Calculated properties

Calculations on the (010) surface of PbSn5Se6 in C2/m (6.3 Å film) with r2SCAN meta-GGA yield an average nearest-neighbor distance of 2.908 angstrom, a film thickness (nucleus to nucleus) of 4.053 angstrom and a shortest interatomic contact of 2.841 angstrom.
Calculations on the (110) cubic ErCu2In surface in Fm-3m (9.2 Å film) with DFT (PBEsol) yield an average nearest-neighbor distance of 2.727 angstrom, a film thickness (nucleus to nucleus) of 7.873 angstrom and a shortest interatomic contact of 2.694 angstrom.
Calculations on a two-dimensional structure of monoclinic WSSe in Pm (1 layer) with r2SCAN+D3(BJ) yield an average nearest-neighbor distance of 2.444 angstrom, a thickness between the outermost atoms of 3.362 angstrom, a unit-cell edge length a of 3.235 angstrom and a lattice parameter b of 5.598 angstrom.
Calculations on the (11-20) rhombohedral CuGePSe surface in R3m (17.3 Å film) with r2SCAN meta-GGA yield an average nearest-neighbor distance of 2.287 angstrom, a film thickness (nucleus to nucleus) of 16.28 angstrom and a shortest interatomic contact of 2.202 angstrom.
Calculations on the (11-20) surface of RbAu3Si in R3m (6.8 Å film) with DFT (PBEsol) yield an average nearest-neighbor distance of 2.580 angstrom, a film thickness (nucleus to nucleus) of 6.990 angstrom and a shortest interatomic contact of 2.343 angstrom.
Calculations on the (001) orthorhombic MgScGa surface in Pnma (8.3 Å film) with r2SCAN meta-GGA yield an average nearest-neighbor distance of 2.780 angstrom, a film thickness (nucleus to nucleus) of 7.531 angstrom and a shortest interatomic contact of 2.697 angstrom.
Calculations on the (100) orthorhombic Zn2AlNO2 surface in Cmc21 (9.5 Å film) with HSE06 hybrid DFT yield an average nearest-neighbor distance of 1.855 angstrom, a film thickness (nucleus to nucleus) of 7.630 angstrom and a shortest interatomic contact of 1.783 angstrom.
With r2SCAN meta-GGA, we obtain for the (001) orthorhombic YVO3 surface in Pnma (7.8 Å film) an average nearest-neighbor distance of 2.011 angstrom, a film thickness (nucleus to nucleus) of 6.877 angstrom and a shortest interatomic contact of 1.885 angstrom.
With r2SCAN meta-GGA, we obtain for the (10-10) hexagonal Sc3PdAl3Si2 surface in P-62m (11.4 Å film) an average nearest-neighbor distance of 2.621 angstrom, a film thickness (nucleus to nucleus) of 10.29 angstrom and a shortest interatomic contact of 2.528 angstrom.
Calculations on the (11-20) surface of GaAl5 in P-6m2 (5.7 Å film) with DFT (PBEsol) yield an average nearest-neighbor distance of 2.693 angstrom, a film thickness (nucleus to nucleus) of 4.035 angstrom and a shortest interatomic contact of 2.680 angstrom.
Calculations on the (010) orthorhombic TiTaMo3 surface in Fmm2 (6.8 Å film) with r2SCAN meta-GGA yield an average nearest-neighbor distance of 2.697 angstrom, a film thickness (nucleus to nucleus) of 4.681 angstrom and a shortest interatomic contact of 2.674 angstrom.
With r2SCAN meta-GGA, we obtain for the (10-10) hexagonal CoNiGe surface in P-62m (17.1 Å film) an average nearest-neighbor distance of 2.384 angstrom, a film thickness (nucleus to nucleus) of 15.53 angstrom and a shortest interatomic contact of 2.337 angstrom.
Calculations on a (11-20)-oriented slab of Rh2CoAl (about 8 Å thick, with Pt for the outermost Al) with DFT (PBEsol) yield an average nearest-neighbor distance of 2.432 angstrom, a thickness between the outermost atoms of 6.705 angstrom and a distance from a substituent to the closest unsubstituted atom of the slab of 2.436 angstrom.
With HSE06 hybrid DFT, we obtain for the (110) cubic NaCaP surface in F-43m (4.7 Å film) an average nearest-neighbor distance of 2.813 angstrom, a film thickness (nucleus to nucleus) of 2.875 angstrom and a shortest interatomic contact of 2.744 angstrom.
With r2SCAN meta-GGA, we obtain for the (11-20) rhombohedral barium cerate surface in R-3c (12.5 Å film) an average nearest-neighbor distance of 2.286 angstrom, a film thickness (nucleus to nucleus) of 11.20 angstrom and a shortest interatomic contact of 2.040 angstrom.
With HSE06 hybrid DFT, we obtain for the (001) orthorhombic silver nitrate surface in P21212 (10.2 Å film) an average nearest-neighbor distance of 1.478 angstrom, a film thickness (nucleus to nucleus) of 9.170 angstrom and a shortest interatomic contact of 1.234 angstrom.
With HSE06 hybrid DFT, we obtain for the (100) tetragonal Al3AsSb2 surface in I-4m2 (8.5 Å film) an average nearest-neighbor distance of 2.551 angstrom, a film thickness (nucleus to nucleus) of 7.006 angstrom and a shortest interatomic contact of 2.434 angstrom.
With r2SCAN meta-GGA, we obtain for the (100) surface of In2GaAs2Sb in I-4m2 (10.7 Å film) an average nearest-neighbor distance of 2.585 angstrom, a film thickness (nucleus to nucleus) of 9.582 angstrom and a shortest interatomic contact of 2.432 angstrom.
With HSE06 hybrid DFT, we obtain for the (010) orthorhombic SrSn2Se3 surface in Pmc21 (11.0 Å film) an average nearest-neighbor distance of 2.760 angstrom, a film thickness (nucleus to nucleus) of 10.07 angstrom and a shortest interatomic contact of 2.621 angstrom.
With r2SCAN meta-GGA, we obtain for the (100) orthorhombic Ba2Au2Sn surface in Immm (4.8 Å film) an average nearest-neighbor distance of 2.930 angstrom, a film thickness (nucleus to nucleus) of 2.810 angstrom and a shortest interatomic contact of 2.657 angstrom.
Calculations on the (001) surface of YMoN3 in C2/c (8.6 Å film) with r2SCAN meta-GGA yield an average nearest-neighbor distance of 1.908 angstrom, a film thickness (nucleus to nucleus) of 7.772 angstrom and a shortest interatomic contact of 1.736 angstrom.
With DFT (PBEsol), we obtain for the (100) zircon-type ytterbium orthovanadate surface (3.5 Å film) an average nearest-neighbor distance of 1.797 angstrom, a film thickness (nucleus to nucleus) of 2.504 angstrom and a shortest interatomic contact of 1.696 angstrom.
With r2SCAN meta-GGA, we obtain for the (100) orthorhombic Pd2PtSn2 surface in Cmc21 (6.5 Å film) an average nearest-neighbor distance of 2.645 angstrom, a film thickness (nucleus to nucleus) of 4.876 angstrom and a shortest interatomic contact of 2.601 angstrom.
Calculations on the (110) tetragonal Ir3CuAl4 surface in P4/mmm (6.3 Å film) with r2SCAN meta-GGA yield an average nearest-neighbor distance of 2.543 angstrom, a film thickness (nucleus to nucleus) of 4.430 angstrom and a shortest interatomic contact of 2.506 angstrom.
Calculations on the (100) surface of Pd3InSn in C2/m (14.6 Å film) with r2SCAN meta-GGA yield an average nearest-neighbor distance of 2.674 angstrom, a film thickness (nucleus to nucleus) of 12.95 angstrom and a shortest interatomic contact of 2.615 angstrom.
Calculations on a (001) film of Mn2Zn5 (about 10 Å thick ({11-23} on the underlying hexagonal axes), with Cr for the outermost Mn) with DFT (PBEsol) yield an average nearest-neighbor distance of 2.566 angstrom, a thickness between the outermost atoms of 9.339 angstrom and a distance from a substituent to the closest unsubstituted atom of the slab of 2.658 angstrom.
Calculations on the (110) cubic ScAu2Al surface in Fm-3m (9.2 Å film) with r2SCAN meta-GGA yield an average nearest-neighbor distance of 2.783 angstrom, a film thickness (nucleus to nucleus) of 7.157 angstrom and a shortest interatomic contact of 2.746 angstrom.
With r2SCAN meta-GGA, we obtain for the (110) tetragonal PtCu4 surface in I4/mmm (7.7 Å film) an average nearest-neighbor distance of 2.463 angstrom, a film thickness (nucleus to nucleus) of 5.849 angstrom and a shortest interatomic contact of 2.430 angstrom.
Calculations on the (110) surface of Ta6Ru5Rh in C2/m (8.1 Å film) with r2SCAN meta-GGA yield an average nearest-neighbor distance of 2.601 angstrom, a film thickness (nucleus to nucleus) of 7.217 angstrom and a shortest interatomic contact of 2.542 angstrom.
With r2SCAN meta-GGA, we obtain for the (100) tetragonal Ti2Co2Cu surface in P4/mbm (6.7 Å film) an average nearest-neighbor distance of 2.412 angstrom, a film thickness (nucleus to nucleus) of 5.293 angstrom and a shortest interatomic contact of 2.309 angstrom.
Calculations on the (010) surface of CdZn3S3Se in Cm (7.8 Å film) with HSE06 hybrid DFT yield an average nearest-neighbor distance of 2.330 angstrom, a film thickness (nucleus to nucleus) of 6.394 angstrom and a shortest interatomic contact of 2.257 angstrom.
Calculations on the (100) monoclinic ordered Hf0.5Zr2.5C2 surface in C2/m (13.9 Å film) with r2SCAN meta-GGA yield an average nearest-neighbor distance of 2.260 angstrom, a film thickness (nucleus to nucleus) of 11.61 angstrom and a shortest interatomic contact of 2.199 angstrom.